Simulation summary

formula & functional & remark & thermochemical onset at 0 K [eV] \\
\hline
gas-phase dissociative ionization e⁻ + AlMe2(SH) → AlMe2⁺ + SH + 2 e⁻ & B2GP-PLYP-D3(BJ)//ωB97X-D3(BJ) & not checked against measurements & 10.26 \\
the gas-phase dissociative electron attachment e⁻ + IrCp → Ir + Cp⁻ & CCSD(T)//ωB97X-D3(BJ) & not checked against measurements; includes a large, rough spin-orbit shift & 1.22 \\